Computed values

At the r²SCAN level, the 193Ir Mössbauer resonance in trigonal SrAgIrF6 in P-31c, trigonal shows an isomer shift against Ir metal (Ir) of -2.70 mm/s.

According to r²SCAN, the 193Ir Mössbauer resonance in monoclinic BaSr2IrO6 in P21/c, monoclinic has an isomer shift against Ir metal (Ir) of 0.91 mm/s.

At the r²SCAN level, the 193Ir Mössbauer resonance in cubic TaNi4Ir in F-43m, cubic shows an isomer shift against Ir metal (Ir) of 0.30 mm/s and a quadrupole splitting (Ir) of 0.00 mm/s.

According to r²SCAN, the 193Ir Mössbauer resonance in hexagonal SrIr3Sn2 in P6/mmm, hexagonal has an isomer shift against Ir metal (Ir) of -0.92 mm/s.

According to r²SCAN, the 193Ir Mössbauer resonance in cubic Sc4IrZn in F-43m, cubic has an isomer shift against Ir metal (Ir) of 2.84 mm/s.

At the r²SCAN level, the 193Ir Mössbauer resonance in orthorhombic La3Ir2Ge7 in Cmmm, orthorhombic shows an isomer shift against Ir metal (Ir) of 0.02 mm/s.

At the r²SCAN level, the 193Ir Mössbauer resonance in monoclinic Ca2RhIrO6 in C2/m, monoclinic shows an isomer shift against Ir metal (Ir) of -0.44 mm/s.

At the r²SCAN level, the 193Ir Mössbauer spectrum of SrAlIrO6 in P312 shows an isomer shift against Ir metal (Ir) of 1.56 mm/s.

At the r²SCAN level, the 193Ir Mössbauer resonance in monoclinic Na2MnIr2S6 in C2/m, monoclinic shows an isomer shift against Ir metal (Ir) of -0.85 mm/s.

At the r2SCAN+rVV10 level, the 193Ir Mössbauer resonance in monoclinic Ti2IrTe6 in C2/m, monoclinic shows an isomer shift against Ir metal (Ir) of -1.03 mm/s.

At the r²SCAN level, the 193Ir Mössbauer resonance in hexagonal Ru3Ir in P63/mmc, hexagonal shows an isomer shift against Ir metal (Ir) of 1.09 mm/s.

At the r²SCAN level, the 193Ir Mössbauer resonance in tetragonal HfIr2Pd in P4/mmm, tetragonal shows an isomer shift against Ir metal (Ir) of 0.50 mm/s.

At the r²SCAN level, the 193Ir Mössbauer resonance in monoclinic La3IrGa3 in C2/m, monoclinic shows an isomer shift against Ir metal (Ir) of 1.06 mm/s.

According to r²SCAN, the 193Ir Mössbauer resonance in cubic CmIr2 in Fd-3m, cubic has an isomer shift against Ir metal (Ir) of 1.03 mm/s.

According to r²SCAN, the 193Ir Mössbauer resonance in orthorhombic CeIrH3 in Cmcm, orthorhombic has an isomer shift against Ir metal (Ir) of 0.48 mm/s.

At the r²SCAN level, the 193Ir Mössbauer resonance in monoclinic Sc4IrCl4 in C2/c, monoclinic shows an isomer shift against Ir metal (Ir) of 2.34 mm/s.